adsorbed CH3CH(CH3)OH → adsorbed CH3CH(CH2)OH + adsorbed H on Rh(111) bearing 2.5 Me-amd ligands per nm², 1.57 nm² cell, Me-amd: N,N'-dimethylacetamidinate by RPBE//rev-vdW-DF2 (remark: the reactant is unbound in this method, so this means little) => intrinsic activation energy of the surface step, from the adsorbed reactant 1.28 eV
surface decomposition of CH3CH2CH3* to CH3CH2CH2* + H* on the Al termination of NiAl(100) by r2SCAN+rVV10//rev-vdW-DF2 (remark: the same calculation in rev-vdW-DF2 missed its lab check) => intrinsic activation energy of the surface step, from the adsorbed reactant 0.96 eV, transition-state energy relative to the gas-phase reactant 0.68 eV
elementary step HI_ad → H_ad + I_ad on the Ir(111) surface in the presence of 2.9 coadsorbed PF3 per nm², simulation cell of 1.03 nm² in the surface plane by RPBE//rev-vdW-DF2 (remark: the saddle is mainly another motion than the bond's breaking) => intrinsic activation energy of the surface step, from the adsorbed reactant 0.24 eV, reverse E_a relative to isolated adsorbed products 1.69 eV
the reaction HCOOH* → HCO* + OH* on Mo(110) precovered with 10.7 O per nm², 1.12 nm² cell by r2SCAN+rVV10//rev-vdW-DF2 (remark: the same calculation in rev-vdW-DF2 missed its lab check on clean surfaces' barriers; the layer rearranges into a lower form than its reference; the layer has a lower arrangement that the search missed; the barrier may be far too high, as the path may not begin at the reactant's lowest pose; counts from the reactant's rearranged layer; the top may be too high, as its layer is in a higher form than the reactant's) => intrinsic activation energy of the surface step, from the adsorbed reactant 0.49 eV
the reaction Ru(CH2CHCHCH2)(PhEt)* → Ru(PhEt)* + CH2CHCHCH2* on Ru(0001) precovered with 1.3 PhEt per nm², 1.59 nm² cell, PhEt: ethylbenzene by rev-vdW-DF2 (remark: this method missed its lab check on clean surfaces' barriers; an adsorbate's ring lies on the surface, and has nearly left its metal; the barrier may be far too high, as the path may not begin at the reactant's lowest pose; DFT didn't follow the whole path) => intrinsic activation energy of the surface step, from the adsorbed reactant 0.54 eV
CH2C(C)CH* → CH2CC* + CH* on the Al/Cu-terminated η2-CuAl(001) surface, indexed with b < c < a by rev-vdW-DF2 (remark: this method missed its lab check) => intrinsic activation energy of the surface step, from the adsorbed reactant 1.43 eV